r2SCAN run on BaCuN (P42/mmc) finished: magnitude of the Cu quadrupole coupling constant = 44.8 MHz, highest zero-field quadrupole resonance frequency of the Cu nuclei = 22.8 MHz, N-site V_zz = 4.55 ×10²¹ V/m², η_Q(N) = 0.66, magnitude of the N quadrupole coupling constant = 2.25 MHz, highest zero-field quadrupole resonance frequency of the N nuclei = 2.06 MHz
r2SCAN run on Ba8PdAg2Au (P2/m, monoclinic) finished: N(E_F) = 0.86 per eV per atom
HSE06 + spin-orbit coupling run on CuHg2GaTe4 (I-42m, tetragonal) finished: electron effective mass m* = 0.05 m₀
HSE06 run on Ag2CmO4 (C2/c) finished: theoretical E_gap = 1.20 eV
r2SCAN run on TiAuZn2 (F-43m, cubic) finished: bare Drude plasma energy = 4.32 eV, position of the lowest plasmon resonance = 13.46 eV, solar absorptance at zero transmittance = 49 %, luminous transmittance of a 10 nm thick film = 34 %, interband ε_2 averaged over 800–2500 nm = 22
r2SCAN run on Ba2RhIr3Sn4 (P-4m2, tetragonal) finished: interband ε_2 at 0.5 eV = 61, interband ε_2 at 0.75 eV = 49, interband ε_2 at 1 eV = 43, interband ε_2 at 1.25 eV = 31, interband ε_2 at 1.5 eV = 19, interband ε_2 at 2 eV = 16
HSE06 run on Tl4HoTm3S8 (R-3m) (remark: 4f levels left out) finished: theoretical E_gap = 1.85 eV
r2SCAN run on CaRh2PdC (P4/mmm) finished: cell volume per atom = 14.5 Å^3/atom
r2SCAN+rVV10 run on MgH2Cl2 (C2/m, monoclinic) finished: theoretical E_gap = 7.04 eV
r2SCAN run on Sr2IrN2 (I4/mmm, tetragonal) finished: Sr 4d PDOS at E_F (states/eV/Sr atom) = 0.25, Ir 5d PDOS at E_F (states/eV/Ir atom) = 0.97, N 2p PDOS at E_F (states/eV/N atom) = 0.40
r2SCAN+U shifted to the HSE06 gap run on TlFe(PO4)2 (I-4m2) finished: lowest photon energy with direct absorption coefficient α_dir ≥ 1 μm⁻¹ = 3.49 eV, theoretical onset–gap separation (E_onset − E_gap) = 0.13 eV, lowest photon energy with direct absorption coefficient α_dir ≥ 10 μm⁻¹ = 3.64 eV, linear absorption coefficient (direct transitions, 589 nm) = 0.00 per μm, theoretical maximum power conversion efficiency of a 0.5 μm thick solar cell from direct absorption = 1.3 %
r2SCAN+rVV10 run on C8H5F (P21/c) finished: n(C 2p) per atom summed over filled states = 2.8, mean energy of the filled carbon 2p states measured from the valence band edge = -4.39 eV, n(H 1s) per atom summed over filled states = 0.7, mean energy of the filled hydrogen 1s states measured from the valence band edge = -6.17 eV, n(F 2p) per atom summed over filled states = 5.3, mean energy of the filled fluorine 2p states measured from the valence band edge = -5.92 eV
r2SCAN run on Zr4C3N (Pm-3m, cubic) finished: Re ε_r at 633 nm wavelength = 5.0, imaginary dielectric function ε_2(633 nm) = 9.4
r2SCAN run on CaAu2Ge2 (I4/mmm, tetragonal) finished: Ca 3d PDOS at E_F (states/eV/Ca atom) = 0.22, Au 5d PDOS at E_F (states/eV/Au atom) = 0.099, Ge 4s PDOS at E_F (states/eV/Ge atom) = 0.045, Ge 4p PDOS at E_F (states/eV/Ge atom) = 0.33
r2SCAN run on Cm3AsS2 (Immm, orthorhombic) finished: SOC-corrected formation energy = -1.962 eV per atom, Fermi-level density of states g(E_F) in the presence of SOC = 0.45 per eV per atom
r2SCAN run on Ba3Ga5 (Cmcm) finished: N(E_F) = 0.44 per eV per atom